- Ca3Zn2O5 (R-3m): r2SCAN meta-GGA effective mass of electrons 0.37 m0
- Ge2ZrTiO6 (I4mm): WC effective mass of electrons 0.41 m0
- HfWO5 (I4mm): GGA-PBE effective mass of electrons 0.46 m0
- Cs2PbSe3 (C2/m): GLLB-SC (remark: doubtful) effective mass of electrons 2.23 m0
- SnGe3S2Se2 (Imm2): GGA-PBE effective mass of electrons 0.18 m0
- SnSi5C6 (P3m1), +1.2% (0001) biaxial strain: GFN1-xTB (tight binding) effective mass of electrons 0.81 m0
- cubic Cs3AlF6 (Fm-3m), -1% uniaxial strain along [111]: r2SCAN meta-GGA effective mass of electrons 0.44 m0
- defect chalcopyrite cadmium gallium telluride (I-4): GGA-PBEsol (remark: doubtful) effective mass of electrons 0.11 m0